According to r²SCAN+rVV10, Tl3CeAc2Se6 in C2/m, #12 has a heat of formation of -1.62 eV/atom.
At the r²SCAN+rVV10 level, K2AtBr in R-3m shows a heat of formation of -1.72 eV/atom.
According to r2SCAN meta-GGA, CaU2O7 in R-3m, #166 has a heat of formation of -3.35 eV/atom.
At the r2SCAN meta-GGA level, Gd2Fe17N3 in R-3m, #166 shows a heat of formation of -0.26 eV/atom.
At the r2SCAN meta-GGA level, Hf2RhIrBi2 in Pm shows a heat of formation of -0.72 eV/atom.
According to r2SCAN meta-GGA, Y4RhIn in C2/c, #15 has a heat of formation of -0.53 eV/atom.
According to r2SCAN meta-GGA, WRu6Al5 in Cmmm, #65 has a heat of formation of -0.69 eV/atom.
At the r2SCAN meta-GGA level, Ag3GaBr2F6 in C2/m, #12 shows a heat of formation of -1.54 eV/atom.